Simulation summary

Task: estimate the rev-vdW-DF2 result for Ta substituting for one Nb atom at a depth of 0.7 Å in Si-terminated NbSi₂(101̄2).
Answer: nearest Ta–Nb separation 3.20 Å